First-principles data

Calculations on Sn on Zn's site with added H near the interface of amorphous Al2O3 on ZnO(11-20) (2.3 Å into the ZnO from interface 1) with HISS (remark: one site in one model; one charge is only metastable; the same calculation in HSE06 missed its lab check) yield a trap energy ET − EV for the +3/+2 transition, with respect to the ZnO valence band of 3.56 eV.